Computed values

## luzonite Ga3AlAs4 (space group P-43m), Zn_Al center, ordered phase of the alloy
DD-RSH-CAM results
nearest-neighbour Zn–As distance, charge state -1: 2.46 Å
Zn displacement from the ideal lattice site, charge state -1: 0.00 Å

## CuAu-ordered GaAlAs2 (space group P-4m2), Zn_Al center, ordered phase of the alloy
HSE06 hybrid DFT results
nearest-neighbour Zn–As distance, charge state 0: 2.43 Å
Zn displacement from the ideal lattice site, charge state 0: 0.02 Å
nearest-neighbour Zn–As distance, charge state -1: 2.45 Å
Zn displacement from the ideal lattice site, charge state -1: 0.00 Å

## GaAs, Zn_i center
HSE06 hybrid DFT results
nearest-neighbour Zn–As distance, charge state +2: 2.50 Å
nearest-neighbour Zn–As distance, charge state +1: 2.51 Å